First-principles data

Formula & System & Functional & Remark & Result \\
\hline
Cl_i point defect near the interface of a-HfO2 on a-InGaZn4O7 & 3.2 Å into the amorphous InGaZn4O7 from interface 2, bonded to 3 Hf + 1 In + 1 Zn at charge +3, bonded to 2 Zn at charge -1 & HSE06 hybrid DFT & one site in one model; the glass itself may hold the carrier; not converged with the cell's size; this method missed its lab check & ε(+1/-1) − E_VBM, a-InGaZn4O7 1.48 eV; separation between the amorphous InGaZn4O7 conduction-band edge and the +1/-1 trap level, E_C − E_t 0.99 eV; ε(+1/-1) − E_VBM, a-HfO2 1.51 eV; separation between the amorphous HfO2 conduction-band edge and the +1/-1 trap level, E_C − E_t 4.04 eV \\
C_O with added H near the a-Al2O3/a-InGaZn4O7 interface & 1.9 Å into the amorphous InGaZn4O7 from interface 1 & r2SCAN meta-GGA & one site in one model; one charge is only metastable; the glass itself may hold the carrier; the passivant doesn't stay bonded at the defect; includes a wider rearrangement of the stack; an unsure charge correction; the same calculation in HSE06 missed its lab check & ε(+7/+5) − E_VBM, a-InGaZn4O7 1.68 eV; ε(+7/0) − E_VBM, a-InGaZn4O7 1.35 eV \\